Calculated properties

| Crystal | Symmetry | Case | Theory | Remark | Electron affinity [eV] |
|---|---|---|---|---|---|
| (11$\bar{2}$0)-oriented Al$_{2}$AsBi surface | R3m, no. 160 | 4.2 Å thick film | PBE+D3(BJ) | - | 3.55 |
| (0001)-oriented Mg$_{3}$P$_{2}$ surface | P$\bar{3}$m1, no. 164 | 13.0 Å thick film | optB88-vdW | - | 2.35 |
| CrCl$_{3}$ | - | nanosheet | HSEsol | - | 4.27 |
| MoS$_{2}$ | - | nanosheet | GGA-PBE | - | 4.27 |
| (010)-oriented ordered Sn$_{0.5}$Ge$_{0.5}$O$_{2}$ surface | Cmmm, no. 65 | 13.3 Å thick film | SCAN | - | 6.69 |
| Ga5As4Sb | Imm2 | (100) surface, 6.1 Å film | GGA-PBE | - | 4.58 |
| (11$\bar{2}$0)-oriented ordered Ga$_{0.5}$Al$_{0.5}$Sb surface | R3m, no. 160 | 13.0 Å thick film | HSE06@PBE | - | 3.83 |
| (010)-oriented Cd$_{2}$ZnTe$_{3}$ surface | Imm2, no. 44 | 6.7 Å thick film | HSE06@PBE | - | 3.25 |
| WSTe | - | neutral S-on-Te antisite in a sheet, 36-atom cell | vdW-DF-cx | doubtful | 3.34 |
| antifluorite K2PtCl6 | - | (110) face, 3.4 Å thick film | PBE0@PBE | - | 3.85 |
| (001)-oriented LuTaO$_{4}$ surface | P2/c, no. 13 | 5.2 Å thick film | GGA-PBE | - | 3.53 |
| Sc2PCl2I | - | sheet | RPBE | - | 3.60 |